Computed values

[r2SCAN meta-GGA] TaMo3 (space group P-1): density of states N(E) averaged over approximately EF ± 0.4 eV = 0.466 states/eV per atom
[r2SCAN meta-GGA] NpSi3 (space group P4/mmm), neutral missing silicon atom (v_Si) (site 2 of 2), 32-atom host supercell: density of states N(E) averaged over approximately EF ± 0.4 eV = 0.611 states/eV per atom, electron spin polarization in an energy window around EF = -1.30 %, largest local magnetic moment (spin contribution) = 3.103 Bohr magnetons
[vdW-DF2] Au2Ag7Ga2 (space group C2/m): density of states N(E) averaged over approximately EF ± 0.4 eV = 0.266 states/eV per atom
[HSE06 hybrid DFT] Ca2Ir3RhP4 (space group C222): density of states N(E) averaged over approximately EF ± 0.4 eV = 0.285 states/eV per atom
[r2SCAN meta-GGA] WNi2 (space group Immm), neutral missing nickel atom (v_Ni), 27-atom host supercell: density of states N(E) averaged over approximately EF ± 0.4 eV = 0.604 states/eV per atom
[r2SCAN meta-GGA] W2NiB2 (space group Immm), C substituting for B, 1 in 14: density of states N(E) averaged over approximately EF ± 0.4 eV = 0.299 states/eV per atom
[r2SCAN meta-GGA] Hf2CoNiSi2Ge2 (space group Pm): density of states N(E) averaged over approximately EF ± 0.4 eV = 0.386 states/eV per atom, ΔH_mix relative to Hf2CoNiSi4 (Pm) and Hf2CoNiGe4 (Pm) = 12.56 meV/atom
[DFT (PBEsol)] HfZrZn4 (space group F-43m), neutral missing zinc atom (v_Zn), 24-atom host supercell: density of states N(E) averaged over approximately EF ± 0.4 eV = 0.967 states/eV per atom
[HSE06 hybrid DFT] Fe4Al3B2 (space group P4/mmm), tin on the aluminum site (Sn_Al) (next to 2 Al, 4 B and 8 Fe), site fraction 1/12: density of states N(E) averaged over approximately EF ± 0.4 eV = 0.165 states/eV per atom
[r2SCAN+rVV10] austenite (elemental iron), substitutional cobalt atom (Co_Fe), doped with 3.7% cobalt: density of states N(E) averaged over approximately EF ± 0.4 eV = 0.881 states/eV per atom, electron spin polarization in an energy window around EF = -66.30 %, total magnetic moment per cell = 74.9 Bohr magnetons, largest local magnetic moment (spin contribution) = 2.912 Bohr magnetons
[rVV10] TiPt2Se3Te3 (space group P3m1), neutral antisite titanium on the tellurium sublattice (Ti_Te) (site 3 of 3), 36-atom host supercell: density of states N(E) averaged over approximately EF ± 0.4 eV = 0.570 states/eV per atom, electron spin polarization in an energy window around EF = 19.57 %, total magnetic moment per cell = 1.085 Bohr magnetons, largest local magnetic moment (spin contribution) = 0.310 Bohr magnetons
[rMS-RPBEl] Ta2W2Ir (space group I4/mmm): density of states N(E) averaged over approximately EF ± 0.4 eV = 0.765 states/eV per atom
[r2SCAN+rVV10] FeCo2Ni4 (space group R3m), lithium on the nickel site (Li_Ni) (next to 3 Co and 9 Ni), doped with 6.25% lithium: density of states N(E) averaged over approximately EF ± 0.4 eV = 0.905 states/eV per atom, electron spin polarization in an energy window around EF = -69.72 %, total magnetic moment per cell = 36.37 Bohr magnetons, largest local magnetic moment (spin contribution) = 2.889 Bohr magnetons
[vdW-DF] Y2IrSi2 (space group C2/m) (remark: doubtful: the average over energy may be far from the value at the Fermi level itself, and can even change the other way): density of states N(E) averaged over approximately EF ± 0.4 eV = 0.602 states/eV per atom
[r2SCAN-L] Zr5V2C2N5 (space group P1), neutral missing nitrogen atom (Va_N) (site 5 of 5), 28-atom host supercell (remark: doubtful: the cells may differ in a second way, such as a distortion that only some of them made, so their differences needn't come from the stated change): density of states N(E) averaged over approximately EF ± 0.4 eV = 0.395 states/eV per atom
[DFT (PBEsol)] Ba2Sr2Zn (space group I4/mmm), calcium on the barium site (Ca_Ba), doped with 10% calcium: density of states N(E) averaged over approximately EF ± 0.4 eV = 1.161 states/eV per atom